Si migration along O-Si⁴⁺-O at the Si(001)/SiO2 interface (model A, around site 21, Si-O-Si angles 144° and 139°)
functional: PET-MAD (a learned potential)
formation energy relative to the atom in crystalline Si: 4.18 eV
energy change in the hop: 0.504 eV